Calculated properties

DFT-r2SCAN predicts that F at the asymmetric 104° grain boundary (2 -3 5)/(-1 0 -1) in MnP-type NiSi (lowest arrangement found, 3.16 solute atoms per nm²) (remark: not checked against measurements; the solute changed the boundary's structure; may depend on the cell's size) has an average segregation energy per solute atom relative to the most stable site in bulk NiSi (negative if bound) of -3.19 eV.